First-principles data

Crystal & Symmetry & System & Method & Electron effective mass m* [m₀] \\
\hline
AlGa3N4 & Pm & biaxially strained by -3% in the (001) plane & RPBE & 0.23 \\